First-principles data

* amorphous In-Ga-Zn-O (In:Ga:Zn = 10:1:1), O atom (of a hydroxyl; neighbours In at 2.07 Å (which has 6 O), In at 2.26 Å (6 O); H at 0.984 Å; 0.98 Å from the defect) at interstitial H (charge +1; as a hydroxyl; nearest metals Ga at 2.4 Å, In at 2.6 Å, In at 2.9 Å, In at 3.1 Å and In at 3.3 Å), 1 eV broadening, energy scale calibrated to ZnO's measured peak: LAK with a full core hole on r2SCAN geometries (remark: such values missed their lab check; a learned potential made the glass; includes a lasting rearrangement of the glass) onset energy of the oxygen K-edge NEXAFS spectrum at the 0.25 Mb level 532.86 eV, centre of gravity of the oxygen K-edge X-ray absorption spectrum over 528–548 eV 539.35 eV, energy of the 1st of 2 peaks in the oxygen K-edge X-ray absorption spectrum 535.8 eV, O K-edge photoabsorption peak location (no. 2 of 2) 539.8 eV
* amorphous In-Ga mixed oxide with a molar In-to-Ga ratio of 3:1, O atom (of those within 4 Å) whose 1s level changes most at an O vacancy (charge +2): r2SCAN with a full core hole (remark: such values missed their lab check; a learned potential made the glass; some sites include a lasting rearrangement of the glass) O K-edge onset for O bonded to 4 In (σ = 0.25 Mb, 1 eV broadening, calibrated to expt. ZnO peak, avg. of 4 sites) 531.21 eV, centroid of the O K-edge X-ray absorption spectrum between 528 and 548 eV, broadened by 1 eV, aligned to the experimental peak of ZnO and averaged over 16 sites 538.35 eV, O K-edge absorption centroid (528–548 eV, 1 eV broadening, calibrated to the measured ZnO peak, minimum over 16 sites) 537.72 eV, normalized first moment of the O K-edge XAS over 528–548 eV (1 eV broadening, energy axis aligned to the experimental ZnO peak, highest of 16 sites) 538.77 eV, 1σ spread of the O K-edge absorption centroid over 16 sites 0.23 eV, normalized first moment of the O K-edge XAS (528 to 548 eV, 1 eV broadening, aligned to the measured ZnO peak), averaged across the 5 sites with bonds to 2 In and 1 Ga 538.36 eV
* amorphous In-Ga-Zn-O (In:Ga:Zn = 1:3:6), O atom (neighbours Ga at 1.86 Å (which has 4 O), Ga at 1.86 Å (4 O), Zn at 2.06 Å (4 O); 2.3 Å from the defect) at an O vacancy (charge +2; the missing O was bonded to 1 In, 1 Ga and 1 Zn; nearest metals Ga at 2.3 Å, Zn at 2.4 Å, In at 2.5 Å, Ga at 2.7 Å and Zn at 3.2 Å), 1 eV broadening, energy scale calibrated to ZnO's measured peak: r2SCAN with half a core hole (remark: such values missed their lab check; a learned potential made the glass) onset energy of the oxygen K-edge NEXAFS spectrum at the 0.25 Mb level 531.93 eV, centre of gravity of the oxygen K-edge X-ray absorption spectrum over 528–548 eV 539.12 eV, energy of the 1st of 5 peaks in the oxygen K-edge X-ray absorption spectrum 534.8 eV, O K-edge photoabsorption peak location (no. 2 of 5) 536.5 eV, position of the 3rd of 5 oxygen K-edge X-ray absorption peaks 538.9 eV, O K-edge XANES peak energy (peak 4 of 5) 541.7 eV
* amorphous-phase InGaZnO4, O atom (neighbours Ga at 2.07 Å (which has 5 O), In at 2.09 Å (5 O), In at 2.13 Å (6 O), Zn at 2.27 Å (5 O)), defect-free, quenched sample 7, rearranged to a lower form, 1 eV broadening, energy scale calibrated to ZnO's measured peak: LAK with a full core hole on r2SCAN geometries (remark: such values missed their lab check; a learned potential made the glass) onset energy of the oxygen K-edge NEXAFS spectrum at the 0.25 Mb level 531.19 eV, centre of gravity of the oxygen K-edge X-ray absorption spectrum over 528–548 eV 538.30 eV, energy of the 1st of 2 peaks in the oxygen K-edge X-ray absorption spectrum 533.0 eV, O K-edge photoabsorption peak location (no. 2 of 2) 539.0 eV
* amorphous In-Ga-Zn oxide (In:Ga:Zn = 2:2:1), O atom (neighbours Ga at 1.83 Å (which has 4 O), Ga at 1.87 Å (4 O), In at 2.32 Å (6 O)), defect-free, quenched sample 1, 1 eV broadening, energy scale calibrated to ZnO's measured peak: r2SCAN with a full core hole (remark: such values missed their lab check; a learned potential made the glass) onset energy of the oxygen K-edge NEXAFS spectrum at the 0.25 Mb level 532.29 eV, centre of gravity of the oxygen K-edge X-ray absorption spectrum over 528–548 eV 538.71 eV, energy of the 1st of 3 peaks in the oxygen K-edge X-ray absorption spectrum 533.9 eV, O K-edge photoabsorption peak location (no. 2 of 3) 537.8 eV, position of the 3rd of 3 oxygen K-edge X-ray absorption peaks 545.3 eV
* amorphous In-Ga-Zn-O (In:Ga:Zn = 4:2:3), O atom (neighbours Ga at 1.79 Å (which has 4 O), Zn at 2.03 Å (4 O), In at 2.06 Å (5 O); 2.32 Å from the defect) at an O vacancy (charge +2; the missing O was bonded to 2 In, 1 Ga and 1 Zn; nearest metals Ga at 2.1 Å, In at 2.4 Å, In at 2.5 Å, Zn at 2.7 Å and In at 3.0 Å), 1 eV broadening, energy scale calibrated to ZnO's measured peak: r2SCAN with half a core hole (remark: such values missed their lab check; a learned potential made the glass) onset energy of the oxygen K-edge NEXAFS spectrum at the 0.25 Mb level 531.85 eV, centre of gravity of the oxygen K-edge X-ray absorption spectrum over 528–548 eV 538.75 eV, energy of the 1st of 2 peaks in the oxygen K-edge X-ray absorption spectrum 535.3 eV, O K-edge photoabsorption peak location (no. 2 of 2) 543.3 eV
* amorphous In-Ga-Zn-O (In:Ga:Zn = 3:1:1), O atom (neighbours In at 2.24 Å (which has 6 O), In at 2.28 Å (5 O), In at 2.32 Å (6 O), Zn at 2.32 Å (5 O), In at 2.38 Å (6 O)), defect-free, quenched sample 3, 1 eV broadening, energy scale calibrated to ZnO's measured peak: r2SCAN with half a core hole (remark: such values missed their lab check; a learned potential made the glass) onset energy of the oxygen K-edge NEXAFS spectrum at the 0.25 Mb level 531.09 eV, centre of gravity of the oxygen K-edge X-ray absorption spectrum over 528–548 eV 538.03 eV, energy of the 1st of 2 peaks in the oxygen K-edge X-ray absorption spectrum 532.9 eV, O K-edge photoabsorption peak location (no. 2 of 2) 538.8 eV
* amorphous-phase Ga2O3, O atom (of a hydroxyl; neighbours Ga at 1.85 Å (which has 4 O), Ga at 1.94 Å (5 O); H at 1.008 Å; 1.01 Å from the defect) at interstitial H (charge +1; as a hydroxyl; nearest metals Ga at 2.2 Å, Ga at 2.3 Å, Ga at 2.6 Å, Ga at 2.9 Å and Ga at 2.9 Å), 1 eV broadening, energy scale calibrated to ZnO's measured peak: LAK with a full core hole on r2SCAN geometries (remark: such values missed their lab check; a learned potential made the glass; includes a lasting rearrangement of the glass) onset energy of the oxygen K-edge NEXAFS spectrum at the 0.25 Mb level 533.93 eV, centre of gravity of the oxygen K-edge X-ray absorption spectrum over 528–548 eV 540.09 eV, energy position E_max of the only O K-edge XAS maximum 539.8 eV
* amorphous In-Ga-Zn oxide (In:Ga:Zn = 4:1:1), O atom (neighbours Zn at 1.97 Å (which has 4 O), Zn at 2.06 Å (4 O), In at 2.13 Å (6 O), In at 2.14 Å (6 O)), defect-free, quenched sample 3, 1 eV broadening, energy scale calibrated to ZnO's measured peak: r2SCAN with half a core hole (remark: such values missed their lab check; a learned potential made the glass) onset energy of the oxygen K-edge NEXAFS spectrum at the 0.25 Mb level 531.60 eV, centre of gravity of the oxygen K-edge X-ray absorption spectrum over 528–548 eV 538.84 eV, energy of the 1st of 4 peaks in the oxygen K-edge X-ray absorption spectrum 534.4 eV, O K-edge photoabsorption peak location (no. 2 of 4) 536.9 eV, position of the 3rd of 4 oxygen K-edge X-ray absorption peaks 539.0 eV, O K-edge XANES peak energy (peak 4 of 4) 545.7 eV
* amorphous In-Ga-Zn oxide (In:Ga:Zn = 1:3:2), O atom (neighbours Ga at 1.93 Å (which has 4 O), Ga at 1.96 Å (3 O), Ga at 2.01 Å (4 O), In at 2.41 Å (5 O); 2.36 Å from the defect) at an O vacancy (charge 0; the missing O was bonded to 3 Ga; nearest metals Ga at 1.4 Å, Ga at 1.7 Å, Ga at 2.1 Å, Ga at 3.5 Å and Ga at 3.5 Å), 1 eV broadening, energy scale calibrated to ZnO's measured peak: r2SCAN with half a core hole (remark: such values missed their lab check; a learned potential made the glass) onset energy of the oxygen K-edge NEXAFS spectrum at the 0.25 Mb level 532.56 eV, centre of gravity of the oxygen K-edge X-ray absorption spectrum over 528–548 eV 538.70 eV, energy of the 1st of 4 peaks in the oxygen K-edge X-ray absorption spectrum 534.0 eV, O K-edge photoabsorption peak location (no. 2 of 4) 536.2 eV, position of the 3rd of 4 oxygen K-edge X-ray absorption peaks 538.6 eV, O K-edge XANES peak energy (peak 4 of 4) 547.3 eV
* amorphous In-Ga-Zn-O (In:Ga:Zn = 1:1:2), O atom (neighbours Ga at 1.82 Å (which has 4 O), In at 2.09 Å (5 O), In at 2.13 Å (5 O); 2.74 Å from the defect) at an O vacancy (charge +2; the missing O was bonded to 1 In and 2 Ga; nearest metals In at 2.2 Å, Ga at 3.0 Å, Ga at 3.0 Å, Zn at 3.1 Å and Ga at 3.4 Å), 1 eV broadening, energy scale calibrated to ZnO's measured peak: r2SCAN with a full core hole (remark: such values missed their lab check; a learned potential made the glass) onset energy of the oxygen K-edge NEXAFS spectrum at the 0.25 Mb level 531.44 eV, centre of gravity of the oxygen K-edge X-ray absorption spectrum over 528–548 eV 538.34 eV, energy of the 1st of 3 peaks in the oxygen K-edge X-ray absorption spectrum 533.1 eV, O K-edge photoabsorption peak location (no. 2 of 3) 538.4 eV, position of the 3rd of 3 oxygen K-edge X-ray absorption peaks 540.4 eV
* amorphous In-Ga-Zn-O (In:Ga:Zn = 3:1:2), O atom (neighbours Ga at 1.85 Å (which has 4 O), In at 2.19 Å (6 O), In at 2.28 Å (6 O), In at 2.36 Å (6 O)), defect-free, quenched sample 3, 1 eV broadening, energy scale calibrated to ZnO's measured peak: r2SCAN with a full core hole (remark: such values missed their lab check; a learned potential made the glass) onset energy of the oxygen K-edge NEXAFS spectrum at the 0.25 Mb level 532.00 eV, centre of gravity of the oxygen K-edge X-ray absorption spectrum over 528–548 eV 538.42 eV, energy of the 1st of 3 peaks in the oxygen K-edge X-ray absorption spectrum 533.7 eV, O K-edge photoabsorption peak location (no. 2 of 3) 537.2 eV, position of the 3rd of 3 oxygen K-edge X-ray absorption peaks 540.3 eV
* amorphous In-Ga-Zn-O (In:Ga:Zn = 1:1:4), mean spectrum of 32 random O atoms, defect-free, 1 eV broadening, energy scale calibrated to ZnO's measured peak: LAK with a full core hole on r2SCAN geometries (remark: such values missed their lab check; a learned potential made the glass) onset energy of the oxygen K-edge NEXAFS spectrum at the 0.25 Mb level 531.96 eV, centre of gravity of the oxygen K-edge X-ray absorption spectrum over 528–548 eV 538.51 eV, energy position E_max of the only O K-edge XAS maximum 534.8 eV
* amorphous In-Ga-Zn-O (In:Ga:Zn = 1:2:1), O atom (neighbours Ga at 1.89 Å (which has 4 O), In at 2.22 Å (5 O), In at 2.23 Å (5 O), In at 2.44 Å (6 O); 1.75 Å from the defect) at an O vacancy (charge +2; the missing O was bonded to 2 In and 1 Ga; nearest metals Ga at 2.0 Å, In at 2.0 Å, In at 2.9 Å, In at 3.4 Å and Ga at 3.5 Å), 1 eV broadening, energy scale calibrated to ZnO's measured peak: r2SCAN with half a core hole (remark: such values missed their lab check; a learned potential made the glass; includes a lasting rearrangement of the glass) onset energy of the oxygen K-edge NEXAFS spectrum at the 0.25 Mb level 531.78 eV, centre of gravity of the oxygen K-edge X-ray absorption spectrum over 528–548 eV 538.29 eV, energy of the 1st of 2 peaks in the oxygen K-edge X-ray absorption spectrum 533.3 eV, O K-edge photoabsorption peak location (no. 2 of 2) 536.6 eV
* amorphous In-Zn oxide (In:Zn = 1:3), O atom (of a hydroxyl; neighbours Zn at 1.97 Å (which has 5 O), In at 2.10 Å (6 O); H at 1.011 Å; 1.01 Å from the defect) at interstitial H (charge +1; as a hydroxyl; nearest metals Zn at 2.3 Å, In at 2.5 Å, Zn at 2.7 Å, Zn at 2.7 Å and Zn at 2.8 Å), 1 eV broadening, energy scale calibrated to ZnO's measured peak: LAK with a full core hole on r2SCAN geometries (remark: such values missed their lab check; a learned potential made the glass; includes a lasting rearrangement of the glass) onset energy of the oxygen K-edge NEXAFS spectrum at the 0.25 Mb level 533.10 eV, centre of gravity of the oxygen K-edge X-ray absorption spectrum over 528–548 eV 539.56 eV, energy position E_max of the only O K-edge XAS maximum 539.3 eV
* amorphous In-Ga-Zn-O (In:Ga:Zn = 2:1:2), O atom (of those within 4 Å) whose 1s level changes most at an O vacancy (charge 0): r2SCAN with half a core hole (remark: such values missed their lab check; a learned potential made the glass; some sites may ionize in a larger cell) mean O K-edge absorption onset over 16 sites (cross-section threshold 0.25 Mb, 1 eV broadening, calibrated to the measured ZnO peak) 531.69 eV, O K-edge onset (σ = 0.25 Mb, 1 eV broadening, calibrated to expt. ZnO peak, min. of 16 sites) 530.72 eV, oxygen K-edge X-ray absorption threshold, highest of 16 sites, taken where the cross section reaches 0.25 Mb with 1 eV broadening and calibration against the measured peak of ZnO 532.74 eV, 1σ width of the distribution of O K-edge absorption onset energies over 16 sites 0.62 eV, ⟨E_onset⟩ of O K-edge XAS over the 4 sites bound to 2 Ga and 1 Zn (σ = 0.25 Mb, 1 eV smearing, energy scale set by the measured ZnO peak) 532.43 eV, ⟨E_onset⟩ of O K-edge XAS over the 4 sites bound to 2 In and 2 Zn (σ = 0.25 Mb, 1 eV smearing, energy scale set by the measured ZnO peak) 531.34 eV